Simulation summary

formula  space group  case  method  result
Ba5Ga2Al3Sn  P-6m2, no. 187  -  PET-MAD-S 1.6 (machine-learned potential)  Voigt–Reuss–Hill shear modulus 23.12 GPa; E_Hill 56.61 GPa; single-crystal elastic constant C11 64.33 GPa; single-crystal elastic constant C12 16.72 GPa; single-crystal elastic constant C13 19.20 GPa; single-crystal elastic constant C33 69.40 GPa
Ti2NbVO8  Imm2, no. 44  (010)-oriented surface, 9.8 Å slab  DFT (r2SCAN)  average nearest-neighbor distance 1.893 Å; film thickness measured between the outermost atomic centers 9.062 Å; min. internuclear distance 1.813 Å